Calculated properties

CHf2Mg in #160, chlorine at the carbon position (Cl_C), 1-in-7 replacement; DFT-HSE06; D(E) averaged from about 0.4 eV below to about 0.4 eV above E_F: 0.410 states/eV per atom